First-principles data

We ran r2SCAN + T-matrix and Boltzmann transport on V on C's site in 3C-SiC (F-43m) (charge +1, 2 unpaired electrons, V relaxed off the site, like an interstitial beside a vacancy, no free-carrier scattering, 1e20 defects/cm³, 300 K, relaxation-time approximation) (remark: this method missed its lab check on dopants that give free carriers; the defect's scattering is probably a little low; leaves out scattering by the defect's spin or reorientation; may not be converged in the phonon mesh) and found that its phonon frequency at 50% cumulative lattice thermal conductivity is 1.8 THz and its phonon mean-free-path threshold below which 50% of heat conduction occurs is 3700 nm.
We ran r2SCAN + T-matrix and Boltzmann transport on Ni on Al's site in wurtzite AlN (P63mc) (charge -2, 1 unpaired electron, no free-carrier scattering, 1e20 defects/cm³, 300 K, relaxation-time approximation) (remark: this method missed its lab check on dopants that give free carriers; the defect's scattering is probably a little low; leaves out scattering by the defect's spin or reorientation) and found that its phonon frequency at 50% cumulative lattice thermal conductivity is 4.0 THz and its phonon mean-free-path threshold below which 50% of heat conduction occurs is 130 nm.
We ran PBEsol (partly with r2SCAN force constants) + T-matrix and Boltzmann transport on a Rh dopant on a Si site in β-silicon nitride (defect charge +1, conc. 1E20 cm-3, temp. 300 K, relaxation-time approx., w/o free-carrier scattering) (remark: the same calculation in r2SCAN missed its lab check on dopants that give free carriers; the defect's scattering is probably a little low; may not be converged in the phonon mesh; this method makes the pure crystal's conductivity far too high) and found that its phonon frequency at 50% cumulative lattice thermal conductivity is 4.0 THz and its phonon mean-free-path threshold below which 50% of heat conduction occurs is 44 nm.
We ran HSE06 (partly with r2SCAN force constants) + T-matrix and Boltzmann transport on a Nb dopant on a Ga site in wurtzite gallium nitride (1 × 10²⁰ cm⁻³ defects in the +1 charge state, 1 unpaired electron each, at 300 K in the relaxation time approximation, excluding scattering by free carriers) (remark: the same calculation in r2SCAN missed its lab check on dopants that give free carriers; the defect's scattering is probably a little low; leaves out scattering by the defect's spin or reorientation; from a small supercell, whose images affect the defect strongly) and found that its phonon frequency at 50% cumulative lattice thermal conductivity is 3.8 THz and its phonon mean-free-path threshold below which 50% of heat conduction occurs is 190 nm.
When H on Sb's site in AlSb (F-43m) (neutral, H relaxed off the site, like an interstitial beside a vacancy, 1e20 defects/cm³, 300 K, relaxation-time approximation) is calculated with PBEsol (partly with r2SCAN force constants) + T-matrix and Boltzmann transport (remark: the same calculation in r2SCAN missed its lab check; rough, as an atom is too loosely held to be harmonic), the phonon frequency at 50% cumulative lattice thermal conductivity is 1.6 THz and the phonon mean-free-path threshold below which 50% of heat conduction occurs is 18 nm.
When a Bi dopant on a Ga site in β-gallium oxide (1×10²⁰ cm⁻³ neutral defects on octahedrally coordinated Ga sites, at 300 K within the relaxation time approximation) is calculated with r2SCAN + T-matrix and Boltzmann transport (remark: this method missed its lab check), the phonon frequency at 50% cumulative lattice thermal conductivity is 2.4 THz and the phonon mean-free-path threshold below which 50% of heat conduction occurs is 30 nm.
When La on B's site in BN (F-43m) (charge +2, no free-carrier scattering, 1e20 defects/cm³, 300 K, relaxation-time approximation) is calculated with HSE06 (partly with r2SCAN force constants) + T-matrix and Boltzmann transport (remark: the same calculation in r2SCAN missed its lab check on dopants that give free carriers; the defect's scattering is probably a little low; from a small supercell, whose images affect the defect strongly), the phonon frequency at 50% cumulative lattice thermal conductivity is 12 THz and the phonon mean-free-path threshold below which 50% of heat conduction occurs is 84 nm.